Calculated properties

strontium palladium telluride (SrPdTe) (space group #109) / PET-OMAD-S (machine-learned potential) / formation energy: -1.1 eV/atom
CuAsO2 (space group #5) / MACE-MPA-0 (machine-learned potential) / formation energy: -0.9 eV/atom
Lu4S5O3 (space group #8) / r2SCAN+D4 / formation energy: -2.4 eV/atom
Ti-Ta-Mo-Co compound TiTaMoCo (space group #216) / PBEsol / formation energy: -0.2 eV/atom
Rb2ThAg2Se4 (space group C2/m) / MS0 (remark: doubtful: it includes the strain energy of another functional's geometry) / formation energy: -1.2 eV/atom
ordered Sn0.25Ge0.5Si0.25Se2 (space group #3) / PET-OMat-S (machine-learned potential) / formation energy: -0.3 eV/atom
ReSTe (space group #2), 2D sheet, 1L nanosheet / rVV10 / formation energy: -0.2 eV/atom
Hf-W compound Hf5W4 (space group #139) / PET-MAD-S 1.6 (machine-learned potential) / formation energy: 0.1 eV/atom
NaBa2Sr2Ta3O12 (space group Fmmm) / PBEsol / formation energy: -3.0 eV/atom
Ba-Sr-Mg-In compound BaSrMgIn (space group #216) / vdW-DF (remark: doubtful: it includes the strain energy of another functional's geometry) / formation energy: -0.4 eV/atom
yttrium zinc nickel germanide (YZnNiGe2) (space group #119) / BEEF-vdW (remark: doubtful: it includes the strain energy of another functional's geometry) / formation energy: -0.5 eV/atom
Te4O6Cl3F (space group #1) / r2SCAN+D3(BJ) / formation energy: -1.1 eV/atom
cobalt copper selenide (Co4CuSe8) (space group #216) / MACE-MPA-0 (machine-learned potential) / formation energy: -0.3 eV/atom
zinc vanadium oxide (ZnVO3) (space group #63) / PBEsol / formation energy: -2.0 eV/atom
cobalt rhenium oxide (CoRe2O8) (space group #164) / rev-vdW-DF2 / formation energy: -1.5 eV/atom
Pd6Ge2S (space group #189) / HSE06 (remark: doubtful: it includes the strain energy of another functional's geometry) / formation energy: -0.5 eV/atom
sodium lithium platinum oxide (Na2Li2PtO4) (space group #8) / MACE-MPA-0 (machine-learned potential) / formation energy: -1.4 eV/atom
mercury zinc telluride (Hg2ZnTe3) (space group #156) / r2SCAN / formation energy: -0.3 eV/atom
ruthenium oxide (RuO2) (space group #12) / SevenNet-0 (machine-learned potential) / formation energy: -0.9 eV/atom; vs observed: RuO2 (P42/mnm): formation enthalpy = -72.8 kcal/mol, or -1.05 eV/atom (298 K)
W3P2N (space group #155) / RPA@r2SCAN (remark: doubtful: it includes the strain energy of another functional's geometry) / formation energy: -0.1 eV/atom
In2AlAs2Sb (space group Cm) / PBEsol / formation energy: -0.2 eV/atom
Mg2Ag3In (space group P-3m1) / PBEsol / formation energy: -0.2 eV/atom
Ir-Rh-Sn compound Ir3RhSn2 (space group #31) / PBEsol / formation energy: -0.1 eV/atom
Co8Al3Si5 (space group P1) / r2SCAN / formation energy: -0.5 eV/atom